{"compound": "HfFe6Ga6", "space_group": "Immm", "system": "neutral vacancy on the Ga sublattice (site 3 of 3), 26 atoms per supercell, pure elements as reference", "method": "PBEsol", "defect formation energy [eV]": 2.8}
{"compound": "Y10Sn3As3", "space_group": "P-62m", "system": "neutral antisite As on the Sn sublattice, 32 atoms per supercell, pure elements as reference", "method": "r2SCAN+D3(BJ)", "defect formation energy [eV]": -1.1}
{"compound": "W3Ge", "space_group": "Pm-3n", "system": "neutral H interstitial, 32-atom cell, W-rich", "method": "PET-OMat-S (machine-learned potential)", "defect formation energy [eV]": 1.1}
{"compound": "La3SeO3", "space_group": "R-3", "system": "neutral La self-interstitial, 28 atoms per supercell, pure elements as reference", "method": "PBEsol", "remark": "doubtful: the cell isn't fully relaxed", "defect formation energy [eV]": 3.8}
{"compound": "KHfO3", "space_group": "C2/m", "system": "neutral vacancy on the K sublattice, 40 atoms per supercell, pure elements as reference", "method": "MACE-MPA-0 (machine-learned potential)", "defect formation energy [eV]": 2.2}
{"compound": "Ba2Ti5O9", "space_group": "P4/mmm", "system": "neutral vacancy on the Ti sublattice (6-fold site), 32 atoms per supercell, pure elements as reference", "method": "HSE06", "remark": "doubtful: it includes the strain energy of another functional's geometry", "defect formation energy [eV]": 7.2}
{"compound": "Fe2RhPd", "space_group": "P4/mmm", "system": "neutral antisite Rh on the Fe sublattice, 32 atoms per supercell, pure elements as reference", "method": "r²SCAN", "defect formation energy [eV]": 0.4}
{"compound": "WMo2S5Te", "space_group": "P3m1", "system": "neutral S vacancy (site 1 of 5), 36-atom cell, from the pure elements", "method": "rVV10", "defect formation energy [eV]": 3.1}
{"compound": "Sc3Cd2InO8", "space_group": "Cm", "system": "neutral Li interstitial, 28-atom cell, from the pure elements", "method": "HSE06", "remark": "doubtful: it includes the strain energy of another functional's geometry", "defect formation energy [eV]": 0.0}
{"compound": "Ta2WCN2", "space_group": "P3m1", "system": "neutral antisite Ta on the W sublattice, 24 atoms per supercell, pure elements as reference", "method": "WC", "remark": "doubtful: it includes the strain energy of another functional's geometry", "defect formation energy [eV]": -1.0}
{"compound": "Rh2NiAl3", "space_group": "P4/mmm", "system": "neutral vacancy on the Al sublattice (8-fold site), 24 atoms per supercell, pure elements as reference", "method": "MS0", "remark": "doubtful: it includes the strain energy of another functional's geometry", "defect formation energy [eV]": 2.9}
{"compound": "zircon-type ScAsO4", "system": "neutral H interstitial, 36 atoms per supercell, pure elements as reference", "method": "LAK", "remark": "doubtful: it includes the strain energy of another functional's geometry", "defect formation energy [eV]": 1.4}
{"compound": "MgZn5S5Se", "space_group": "R3m", "system": "neutral vacancy on the S sublattice (site 4 of 5), 36 atoms per supercell, pure elements as reference", "method": "SCAN+rVV10", "remark": "doubtful: it includes the strain energy of another functional's geometry", "defect formation energy [eV]": 4.6}
{"compound": "Y2Sc4InN7", "space_group": "Imm2", "system": "neutral antisite In on the Y sublattice (site 2 of 2), 28 atoms per supercell, pure elements as reference", "method": "HSE06", "remark": "doubtful: it includes the strain energy of another functional's geometry", "defect formation energy [eV]": 4.0}
{"compound": "ordered W2.5Mo2.5Ge3", "space_group": "P1", "system": "neutral vacancy on the Ge sublattice (next to 5 Mo and 5 W), 32 atoms per supercell, pure elements as reference", "method": "PBEsol", "defect formation energy [eV]": 2.2}
{"compound": "BeCdSe2", "space_group": "P-4m2", "system": "neutral Be self-interstitial, 32 atoms per supercell, pure elements as reference", "method": "PBEsol", "defect formation energy [eV]": 2.4}
{"compound": "AcYTl2Se4", "space_group": "P2/m", "system": "neutral Y-on-Tl antisite (site 1 of 2), 32-atom cell, from the pure elements", "method": "PBEsol", "defect formation energy [eV]": -1.2}
{"compound": "Zr3Ge2SiN8", "space_group": "Imm2", "system": "neutral vacancy on the N sublattice (next to 1 Ge and 3 Zr), 28 atoms per supercell, pure elements as reference", "method": "TM", "remark": "doubtful: it includes the strain energy of another functional's geometry", "defect formation energy [eV]": 2.3}
{"compound": "Y2Pt2Bi", "space_group": "P4/mbm", "system": "neutral antisite Pt on the Y sublattice, 30 atoms per supercell, pure elements as reference", "method": "SOGGA", "remark": "doubtful: it includes the strain energy of another functional's geometry", "defect formation energy [eV]": 3.2}
{"compound": "MgCu5", "space_group": "P6/mmm", "system": "neutral Cu vacancy (12-fold site), 36-atom cell, Cu-rich", "method": "r²SCAN", "defect formation energy [eV]": 1.0}
{"compound": "Mo5RuIrAl", "space_group": "Pmm2", "system": "neutral vacancy on the Mo sublattice (site 1 of 3), 32 atoms per supercell, pure elements as reference", "method": "LDA", "remark": "doubtful: it includes the strain energy of another functional's geometry", "defect formation energy [eV]": 3.4}
{"compound": "ordered Hg0.75Zn0.25S0.5Se0.5", "space_group": "Cmm2", "system": "neutral vacancy on the S sublattice, 32 atoms per supercell, pure elements as reference", "method": "SevenNet-l3i5 (machine-learned potential)", "defect formation energy [eV]": 1.5}
{"compound": "Sr4YSe5", "space_group": "I4/m", "system": "neutral Sr vacancy, 30-atom cell, from the pure elements", "method": "LDA", "remark": "doubtful: it includes the strain energy of another functional's geometry", "defect formation energy [eV]": 2.5}
{"compound": "Zr5Pb3P", "space_group": "P6_3/mcm", "system": "neutral vacancy on the Pb sublattice, 36 atoms per supercell, pure elements as reference", "method": "PBEsol", "defect formation energy [eV]": 3.3}
{"compound": "ordered AlAs0.5Sb0.5", "space_group": "Cm", "system": "neutral vacancy on the Al sublattice (next to 2 Al, 4 As and 2 Sb), 32 atoms per supercell, pure elements as reference", "method": "PBEsol", "defect formation energy [eV]": 0.9}
{"compound": "YNb2Pd9", "space_group": "I4/mmm", "system": "neutral Y-on-Pd antisite (site 3 of 4), 24-atom cell, from the pure elements", "method": "r²SCAN", "defect formation energy [eV]": 1.2}
{"compound": "TiAgCuAl9", "space_group": "P4mm", "system": "neutral vacancy on the Al sublattice (next to 8 Al, 2 Cu and 2 Ti), 24 atoms per supercell, pure elements as reference", "method": "r2SCAN+SOC", "defect formation energy [eV]": 1.3}
{"compound": "SrRh6SbAs3", "space_group": "P-6m2", "system": "neutral vacancy on the Rh sublattice (11-fold site), 33 atoms per supercell, pure elements as reference", "method": "r²SCAN", "defect formation energy [eV]": 0.9}
{"compound": "Cd5ZnSe5Te", "space_group": "P3", "system": "neutral antisite Te on the Cd sublattice (site 2 of 3), 36 atoms per supercell, pure elements as reference", "method": "r2SCAN+rVV10", "defect formation energy [eV]": 3.1}
{"compound": "TaNi3", "space_group": "P63/mmc", "system": "neutral Ni vacancy, 24-atom cell, Ni-rich", "method": "r2SCAN+rVV10", "defect formation energy [eV]": 2.1}
{"compound": "ordered In0.5Al0.5S", "space_group": "Pnma", "system": "neutral vacancy on the Al sublattice, 32 atoms per supercell, pure elements as reference", "method": "MS-PBEl", "remark": "doubtful: it includes the strain energy of another functional's geometry", "defect formation energy [eV]": 1.8}
{"compound": "Hg3Zn3S4Se2", "space_group": "Pmm2", "system": "neutral antisite S on the Se sublattice (next to 4 Hg), 24 atoms per supercell, pure elements as reference", "method": "HSE06", "remark": "doubtful: it includes the strain energy of another functional's geometry", "defect formation energy [eV]": 0.1}